Computed values

RaSi4O9 (P-6c2, no. 188) by DFT (r2SCAN) -> nearest neighbours (Si–O) 1.60 Å, nearest neighbours (Ra–O) 2.82 Å
Tb3Au3Ga8 (Immm, no. 71) by DFT (r2SCAN) -> resistivity times mean free path along worst axis 41.0 ×10⁻¹⁶ Ω m²
Ca3Ga3Si (C2/m, no. 12) by DFT (r2SCAN) -> reflectance (450 nm) 49 %, reflectance (550 nm) 47 %, reflectance (633 nm) 49 %, reflectance (650 nm) 50 %
La2Ru5Si4 (Fmmm, no. 69) by DFT (r2SCAN) -> electrons per atom (filled shells, Si 3p) 2.6, band centre from the Fermi level (filled shells, Si 3p) -3.70 eV
Mg14InGa (P4/mmm) by DFT (r2SCAN) -> elastic constant (C11) 76.0 GPa, elastic constant (C12) 18.2 GPa, elastic constant (C13) 32.6 GPa, elastic constant (C33) 61.4 GPa, elastic constant (C44) 26.7 GPa, elastic constant (C66) 18.2 GPa
Ba3CeAl2O8 (P-3m1) by DFT (r2SCAN) -> field gradient Vzz (Ce) -11.6 ×10²¹ V/m², field gradient's asymmetry (Ce) 0.00, field gradient Vzz (Al) -2.90 ×10²¹ V/m², field gradient's asymmetry (Al) 0.00, quadrupole coupling size (Al) 10.3 MHz, highest NQR line (Al) 3.08 MHz
Ca4Al2Si2O11 (C2, no. 5) by DFT (r2SCAN) -> elastic constant (C11) 272 GPa, elastic constant (C12) 111 GPa, elastic constant (C13) 60.6 GPa, elastic constant (C22) 286 GPa, elastic constant (C23) 64.2 GPa, elastic constant (C33) 351 GPa
AgUNbO6 (P-31c, no. 163) by DFT (r2SCAN) -> electron effective mass 25.00 m_e
La2MnTiS6 (P21/c, no. 14) by DFT (r2SCAN) -> electron density of states mass 5.0 m_e, effective density of conduction states at 300 K 2.8e+20 per cm³, distance to the next conduction band of its spin 0.00 eV, hole mass 3.1 m_e, hole density of states mass 2.5 m_e, effective density of valence states at 300 K 9.9e+19 per cm³
Ba2Zn4GaSn3 (P-4m2, no. 115) by DFT (r2SCAN) -> resistivity times mean free path along worst axis 65.3 ×10⁻¹⁶ Ω m²
AuSb2O6 (P42/mnm, no. 136) by DFT (r2SCAN) -> magnetic moment 0.00 μB/atom
Rb2ZnTe2 (Ibam, no. 72) by r2SCAN+rVV10 -> field gradient Vzz (Rb) 1.92 ×10²¹ V/m², field gradient's asymmetry (Rb) 0.99, quadrupole coupling size (Rb) 6.19 MHz, highest NQR line (Rb) 3.57 MHz, field gradient Vzz (Zn) 0.68 ×10²¹ V/m², field gradient's asymmetry (Zn) 0.70